r2SCAN (on a learned potential's structures, which DFT didn't relax again where its forces were small, with any size correction from that potential's own relaxations) run on CaCo2O4 (P21/m, No. 11), ion: Ca, by: vacancy, directions: 1 finished: migration barrier for vacancy-mediated Ca diffusion = 0.38 eV
r2SCAN (on a learned potential's structures, which DFT didn't relax again where its forces were small, with any size correction from that potential's own relaxations) run on double perovskite Ca2LuNbO6 finished: migration barrier for vacancy-mediated Ca diffusion = 2.66 eV
r2SCAN (on a learned potential's structures, which DFT didn't relax again where its forces were small, with any size correction from that potential's own relaxations) run on KBaCa2Sb2F (I4mm) finished: migration barrier for vacancy-mediated Ca diffusion = 0.48 eV